[GGA-PBEsol] Sc2Ti2O7 (Fd-3m, no. 227), 4 GPa: average volume per atom = 10.4 Å³ per atom
[GGA-PBEsol] Rb3NaAu2Sb2 (Pm, no. 6): calculated energy gap = 0.77 eV